| Compound | Case | Functional | Remark | Result |
|---|---|---|---|---|
| gaseous ZrCl2(NiPr2) | name: dichloro(diisopropylamido)zirconium | ωB97M-V//ωB97X-D3(BJ) | not checked against measurements | AIE (cation rearranges) 6.28 eV |
| gaseous NbCl4(NEtMe) | name: tetrachloro(ethylmethylamido)niobium | PBE0-D3(BJ)//ωB97X-D3(BJ) | not checked against measurements; the ion is at best metastable | first adiabatic ionization energy 8.23 eV |
| gaseous Te(NHMe)(NEtMe) | name: (ethylmethylamido)(methylamido)tellurium | CCSD(T)//ωB97X-D3(BJ) | not checked against measurements; the ion is at best metastable | first adiabatic ionization energy 7.12 eV |
| gaseous Cu(dmae) | name: (2-dimethylaminoethoxo)copper | ωB97M-V//ωB97X-D3(BJ) | not checked against measurements | first adiabatic ionization energy 7.10 eV |